Compound & Space group & Method & Result \\
\hline
MoTi$_4$N$_4$ & I4/m, #87 & r²SCAN & D$_{calc}$ 6.10 g/cc; decomposition energy (negative if stable) 98 meV atom⁻¹; E$_{coh}$ per atom 6.46 eV per atom; N(E$_F$) 0.29 per eV per atom \\
Pd$_3$Ta$_2$S$_8$ & Pbam, #55 & r2SCAN+rVV10 & magnetic moment 0.00 μB/atom \\